Computed values

reaction Al(Me-amd)(CH3)2* → Al(CH3)2* + Me-amd* on Al/Cu-terminated θ-CuAl2(101), Me-amd: N,N'-dimethylacetamidinate by r2SCAN+rVV10//rev-vdW-DF2 (remark: the same calculation in rev-vdW-DF2 missed its lab check; the top lies below the separated reactants or products) => ETS − EIS, with the adsorbed reactant as initial state 0.09 eV, ETS relative to the gas-phase reactant -1.52 eV
wz-AlN:Ga,Lu with 16.7% Ga and 16.7% Lu as percentages of all cation sites, zero stress, single Al32Ga8Lu8N48 SQS, homogeneous polarization switching via the nonpolar h-BN-like phase by r²SCAN (remark: not checked against measurements) => energy barrier to polarisation reversal, ΔEb 247.3 meV per formula unit, energy difference between the reversed and initial states at fixed dopant positions 0.4 meV per formula unit, spontaneous polarisation along c, taken as half the switched charge 122.6 μC/cm2
monoclinic HfO2 (P21/c) alloyed with Ba and W at 3.12% and 3.12% of the metal sites, respectively, relaxed lattice parameters and positions (zero stress), one Hf30BaWO64 SQS, no configurational averaging by r2SCAN+rVV10 (remark: not checked against measurements) => energy relative to the polar orthorhombic Pca2_1 phase -32.0 meV per formula unit
β-Si3N4 [P63/m], C on N's site next to C on Si's site, in its lowest form at each charge by r²SCAN (remark: the supercell may bias an open shell's anisotropy; not checked against measurements) => lowest principal elastic dipole moment at charge 0 (positive sign: defect expands the lattice) -17.2 eV, intermediate eigenvalue of the elastic dipole tensor in charge state 0 (positive for lattice expansion) -10.4 eV, highest principal component of the elastic dipole tensor, P_max (charge state 0, positive for expansion of the host) -7.2 eV